Simulation summary

antiparallel bilayer of CdI2-type ZnBr2 on SnSe2 with its upper layer shifted 5/6 of the cell's long diagonal from AbC CbA stacking, AbC AcB at 1/3, sites lettered bottom first, anions capitalized, common strained lattice
functional: r2SCAN+rVV10
remark: not checked against measurements
E − E(AbC AcB): 39.89 meV per unit cell
interlayer distance between facing atomic planes: 3.620 Å
electrostatic potential of the top vacuum region relative to the bottom one: 58.4 mV

tetragonal CuAl2 (copper dialuminide) [I4/mcm], Ru_Cu + C_i defect complex, θ phase, supercell of 96 sites, pair separation 2.39 Å, 2 common host neighbours, C coordinated by 4 Al
functional: r2SCAN meta-GGA
d_min(C-Al): 1.95 Å

reaction CO2* → CO* + O* on Ni-terminated δ-Ni2Si(100) (axes b < a < c) precovered with 5.7 CO per nm², cell cross-section 1.05 nm^2
functional: RPBE//rev-vdW-DF2
remark: not checked against measurements
energy of reaction with all species adsorbed separately: -0.31 eV

monoclinic ZrO2 [P21/c], Nb on Zr's site next to Sr on Zr's site, charge 0, spin 1/2, about C1 symmetry, nucleus: Zr with 7 O at 2.04 to 2.32 Å, 3.91 Å from the atom with the most spin
functional: PBEsol on HSE06 geometries
remark: this charge is never the stable one; the isotropic part lacks core polarization
anisotropic component (A∥ − A_iso)/2 of the ⁹¹Zr hyperfine tensor: -4.01 MHz

hexagonal molybdenum(IV) telluride, iodine substituting for tellurium
functional: DD-RSH-CAM
remark: this method missed its lab check on levels
zero-phonon line for hole capture in charge state 0: 0.72 eV
lattice reorganization energy λ (h⁺ capture, initial q = 0): 0.17 eV
average phonon energy for hole capture in charge state 0: 21 meV
Huang–Rhys factor S (lower bound, hole capture, q = 0): 8.1
classical activation energy for non-radiative capture of a hole by the defect with charge 0: 0.44 eV
Eem (radiative h⁺ capture, initial charge 0): 0.55 eV

substitutional Cl at the O site in low-density amorphous InGaZnO4 (ρ = 5.53 g/cm³), original O-site coordination: Ga, Zn and In at 1.86, 1.96 and 2.11 Å, respectively
functional: DD-PBE0
remark: a learned potential made the glass; not checked against measurements; one site in one model
Fermi level, counted upwards from the conduction band minimum, at which the ion takes two electrons and parts into a neutral O vacancy and a distant ion (charge +1): 0.18 eV

the gas-phase abstraction WOF4 + GeH3 → WOF3 + GeH3F
functional: ωB97X-D3(BJ)
internuclear separation of the reacting W–F bond in the first reactant: 1.85 Å
first-reactant Mayer bond order for the W–F bond that undergoes reaction: 1.02
W Hirshfeld charge (first reactant): 1.01 e

Hf0.5Zr0.5O2 (polar orthorhombic Pca2₁) doped with Sc on 12.5% of the cation sublattice and charge-balanced by vacancies on 3.12% of O sites, 0% biaxial strain relative to the polar phase's (111) plane, lowest-energy orientation for this phase, one Hf14Zr14Sc4O62 SQS cell
functional: DFT (PBEsol)
remark: not checked against measurements
film energy relative to the polar orthorhombic phase (Pca2_1) film: 0.0 meV per formula unit

the gas-phase abstraction Rh(EtCp)(CO)2 + OH → Rh(cyclo[C(CHCH3)CHCHCHCH])(CO)2 + H2O
functional: PBE0-D3(BJ)//ωB97X-D3(BJ)
remark: the same calculation in ωB97M-V missed its lab check on transition metals' reaction enthalpies
heat of reaction ΔH at 298 K: -127.9 kJ/mol

trifluoroacetylacetone (enol) adsorbed on bare monoclinic HfO2(-111), coverage 0.76 per nm², intact
functional: r2SCAN+rVV10
remark: at best metastable, as a reacted form is lower in r2SCAN+rVV10
min. d(O–Hf), adsorbate O to surface Hf: 2.04 Å
min. d(C–O), adsorbate C to surface O: 1.37 Å
largest change in carbon-oxygen bond length on adsorption: 0.187 Å
largest change in C–C bond distance upon adsorption: 0.123 Å
largest change in oxygen-hydrogen bond length on adsorption: -0.067 Å

a-In-Zn-O (cation ratio In:Zn = 2:1), H atom (neighbours Zn at 1.61 Å (which has 3 O), Zn at 1.66 Å (3 O); nearest O at 2.54 and 2.55 Å) at an O vacancy holding one H (charge 0; as H on metal; the missing O was bonded to 2 In and 2 Zn; nearest metals Zn at 1.8 Å, Zn at 2.1 Å, In at 2.5 Å, In at 2.8 Å and In at 3.1 Å)
functional: HSE06 on r2SCAN geometries
remark: a learned potential made the glass; it may ionize in a larger cell; this form is never the stable one in HSE06
s-orbital spin population in the atom's PAW sphere: 0.008 electrons

tetragonal rutile stannic oxide, zinc substituting for tin next to fluorine substituting for oxygen, charge 0, spin 1/2, about Cs symmetry, nucleus: Sn with 6 O at 2.01 to 2.08 Å, 4.71 Å from the atom with the most spin
functional: r2SCAN on HSE06 geometries
remark: the isotropic part lacks core polarization
isotropic ¹¹⁹Sn hyperfine coupling constant A_iso: 20.5 MHz
axial component b of the tin-119 hyperfine tensor (A∥ = A_iso + 2b): 0.39 MHz